{"compound": "AgAlSe2 (silver aluminum selenide)", "space_group": "P4_2/m", "system": "(101) surface, 12.9 Å thick", "method": "GGA-PBEsol", "surface energy [J/m^2]": 0.36}
{"compound": "(100) Pd3Ni7 surface", "space_group": "C2/m", "system": "12.7 Å thick", "method": "PET-OMat-S (machine-learned potential)", "surface energy [J/m^2]": 1.95}
{"compound": "(110) TiRuFeGe surface", "space_group": "F-43m", "system": "4.2 Å thick", "method": "PBEsol+SOC", "remark": "doubtful: it includes the strain energy of another functional's geometry", "surface energy [J/m^2]": 2.34}
{"compound": "(110) HfAu2Zn surface", "space_group": "Fm-3m", "system": "6.9 Å thick", "method": "HSE", "remark": "doubtful: it includes the strain energy of another functional's geometry", "surface energy [J/m^2]": 1.43}
{"compound": "NiCu3Al", "space_group": "R3m", "system": "(11-20) surface, 6.5 Å film", "method": "EAM (force field)", "surface energy [J/m^2]": 1.61}
{"compound": "PuRu", "space_group": "Pm-3m", "system": "(110) surface, 7.0 Å film", "method": "GGA-PBEsol", "remark": "doubtful", "surface energy [J/m^2]": 1.35}
{"compound": "(11-20) ZrTiB4 surface", "space_group": "P6/mmm", "system": "4.6 Å thick", "method": "HSE", "remark": "doubtful: it includes the strain energy of another functional's geometry", "surface energy [J/m^2]": 3.88}
{"compound": "(010) Cs2Cd2SnTe4 surface", "space_group": "C2/m", "system": "4.6 Å thick", "method": "SevenNet-l3i5 (machine-learned potential)", "surface energy [J/m^2]": 0.14}
{"compound": "Hg3ZnTe4", "space_group": "I-42m", "system": "(100) surface, 12.8 Å film", "method": "r²SCAN", "surface energy [J/m^2]": 0.39}
{"compound": "(010) Ge5S2SeTe2 surface", "space_group": "Cm", "system": "5.9 Å thick", "method": "HSE", "remark": "doubtful: it includes the strain energy of another functional's geometry", "surface energy [J/m^2]": 0.24}
{"compound": "(11-20) FrCrSe2 surface", "space_group": "R-3m", "system": "5.8 Å thick", "method": "optB86b-vdW+U", "remark": "doubtful: it includes the strain energy of another functional's geometry", "surface energy [J/m^2]": 0.50}
{"compound": "(11-20) Sc2PAs surface", "space_group": "R-3m", "system": "3.8 Å thick", "method": "r²SCAN", "surface energy [J/m^2]": 1.28}
{"compound": "(11-20) TiNbCAs surface", "space_group": "P-6m2", "system": "6.5 Å thick", "method": "GGA-PBEsol", "surface energy [J/m^2]": 2.50}
{"compound": "(001) PtAu4Ag4 surface", "space_group": "I4/mmm", "system": "8.2 Å thick", "method": "EAM (force field)", "surface energy [J/m^2]": 1.12}
{"compound": "(100) TiVAs surface", "space_group": "P4/nmm", "system": "8.9 Å thick", "method": "MACE-MPA-0 (machine-learned potential)", "surface energy [J/m^2]": 1.86}
{"compound": "Ag2HgI4", "space_group": "I-42m", "system": "(101) surface, 5.7 Å film", "method": "HSE", "surface energy [J/m^2]": 0.06}